Computed values

Task: estimate the r2SCAN meta-GGA result for Zr2RhPt5 (space group Pbam, no. 55).
Answer: mean net atomic charge of Zr from Bader analysis 1.92 e, mean net atomic charge of Rh from Bader analysis -0.38 e and mean net atomic charge of Pt from Bader analysis -0.69 e

Q: What does r2SCAN meta-GGA give for ThV2Si2C (space group P4/mmm, no. 123)?
A: The mean net atomic charge of Th from Bader analysis is 1.82 e, the mean net atomic charge of V from Bader analysis is 1.08 e, the mean net atomic charge of Si from Bader analysis is -1.13 e and the mean net atomic charge of C from Bader analysis is -1.72 e.